DFT results

1. wurtzite (B4) ZnO with a bare (10-10) surface, Si atom (in C4H12NSi; bonded to 2 H and N, and to O of the surface) of the adsorbed product of the step SiH2(NEt2)2 → SiH2(NEt2)* + NEt2*, θ = 0.75 nm⁻²: PBEsol ΔSCF on r2SCAN+rVV10 geometries (remark: not checked against measurements; the product may have lower forms) core-level Si 2p3/2 binding-energy shift (relative to Si bonded to 2 H and 2 N in gaseous SiH2(NEt2)2) 0.71 eV